DFT results

Q: What does PBEsol+DMFT give for the neutral V_{Ti} defect in TiNb2Ga4 (space group I4/mmm) (28-atom cell)?
A: The highest long-lived on-site d-electron moment in the paramagnetic (PM) phase is 0.255 μ_B and the maximum short-time (τ = 0) d-shell moment is 1.739 μ_B.

Q: What does PBEsol+DMFT give for the neutral Mn_{In} defect in Zr6MnIn2 (space group P-62m) (27-atom cell)?
A: The highest long-lived on-site d-electron moment in the paramagnetic (PM) phase is 0.713 μ_B and the maximum short-time (τ = 0) d-shell moment is 2.207 μ_B.

Q: What does PBEsol+DMFT give for the O_{C} defect in MAX-phase Nb2GaC (1 in 8)?
A: The highest long-lived on-site d-electron moment in the paramagnetic (PM) phase is 0.117 μ_B and the maximum short-time (τ = 0) d-shell moment is 1.704 μ_B.

Q: What does PBEsol+DMFT give for the Ge_{In} defect in HfCoPtIn (space group R3m) (1 in 8)?
A: The highest long-lived on-site d-electron moment in the paramagnetic (PM) phase is 1.257 μ_B and the maximum short-time (τ = 0) d-shell moment is 1.668 μ_B.

Q: What does PBEsol+DMFT give for the Cr_{Mo} defect in MoFe2Al (space group Fm-3m) (1 in 8) (remark: not the ground state)?
A: The highest long-lived on-site d-electron moment in the paramagnetic (PM) phase is 1.933 μ_B and the maximum short-time (τ = 0) d-shell moment is 2.650 μ_B.

Task: estimate the PBEsol+DMFT result for HfW2RuO8 (space group Cmm2).
Answer: highest long-lived on-site d-electron moment in the paramagnetic (PM) phase 0.065 μ_B and maximum short-time (τ = 0) d-shell moment 1.277 μ_B

Task: estimate the PBEsol+DMFT result for PtNi6 (space group R-3).
Answer: highest long-lived on-site d-electron moment in the paramagnetic (PM) phase 0.331 μ_B, maximum short-time (τ = 0) d-shell moment 1.048 μ_B and quasiparticle mass renormalization 2.156

Q: What does PBEsol+DMFT give for CuAl2-type Fe2B?
A: The highest long-lived on-site d-electron moment in the paramagnetic (PM) phase is 1.059 μ_B and the maximum short-time (τ = 0) d-shell moment is 2.023 μ_B.

Task: estimate the PBEsol+DMFT result for MnRu2As (space group P4/mmm).
Answer: highest long-lived on-site d-electron moment in the paramagnetic (PM) phase 3.453 μ_B and maximum short-time (τ = 0) d-shell moment 3.641 μ_B

Task: estimate the PBEsol+DMFT result for a (010) slab of YNiZn3 (space group P2_1/m) (6.0 Å film).
Answer: highest long-lived on-site d-electron moment in the paramagnetic (PM) phase 0.046 μ_B, maximum short-time (τ = 0) d-shell moment 0.912 μ_B and quasiparticle mass renormalization 1.072

Q: What does PBEsol+DMFT give for Ti4Cu2O (space group Fd-3m)?
A: The highest long-lived on-site d-electron moment in the paramagnetic (PM) phase is 0.438 μ_B and the maximum short-time (τ = 0) d-shell moment is 1.688 μ_B.

Q: What does PBEsol+DMFT give for a (001) slab of K2VBr6 (space group C2/m) (11.8 Å film)?
A: The highest long-lived on-site d-electron moment in the paramagnetic (PM) phase is 1.129 μ_B and the maximum short-time (τ = 0) d-shell moment is 1.747 μ_B.

Task: estimate the PBEsol+DMFT result for the neutral V_{Hf} defect in HfPtNi4 (space group F-43m) (24-atom cell).
Answer: highest long-lived on-site d-electron moment in the paramagnetic (PM) phase 0.287 μ_B and maximum short-time (τ = 0) d-shell moment 1.037 μ_B

Task: estimate the PBEsol+DMFT result for a (100) slab of Ti2VO6 (space group Pnnm) (9.3 Å film) (remark: doubtful: the cells may differ in a second way, such as a distortion that only some of them made, so their differences needn't come from the stated change).
Answer: highest long-lived on-site d-electron moment in the paramagnetic (PM) phase 1.870 μ_B and maximum short-time (τ = 0) d-shell moment 2.147 μ_B

Q: What does PBEsol+DMFT give for Sn2MnTe4 (space group C2/m)?
A: The highest long-lived on-site d-electron moment in the paramagnetic (PM) phase is 3.692 μ_B and the maximum short-time (τ = 0) d-shell moment is 3.820 μ_B.

Q: What does PBEsol+DMFT give for a (001) film of ZrMnGe (about 14 Å thick (on the ordered crystal's own axes))?
A: The highest long-lived on-site d-electron moment in the paramagnetic (PM) phase is 1.128 μ_B, the maximum short-time (τ = 0) d-shell moment is 2.235 μ_B and the quasiparticle mass renormalization is 2.279.